Calculated properties

We ran r2SCAN+rVV10 on a Ti atom (in C7H11NTi; bonded to N and 5 C, and to 2 O of the surface) of the adsorbed product of the step O-H* + O-Ti(C5H5)(NMe2)2* → (O)2Ti(C5H5)(NMe2)* + HNMe2 (earlier: TiCp(NMe2)3 binds at O-H and loses NMe2 as HNMe2) on hydroxylated (001) surface of anatase TiO₂ with 4.7 terminal OH groups per nm² (θ = 0.78 nm⁻²) (remark: the real surface's full reconstruction is left out; the product may have lower forms) and found that its internuclear distance of the titanium-nitrogen bond is 1.90 Å, its distance from Ti to its nearest bonded C neighbour is 2.37 Å, its max. Ti-C bond distance is 2.41 Å, its r(Ti_ads–O_surf) is 1.85 Å and its height along the surface normal, measured from the adsorbate-free slab's topmost heavy atom is 1.3 Å.